Calculated properties

crystal	symmetry	case	theory	calculated E$_g$ [eV]
orthorhombic Be$_2$Hg$_2$STe$_3$	Pmm2	-1% biaxial strain parallel to (001)	DFT-HSE06	0.9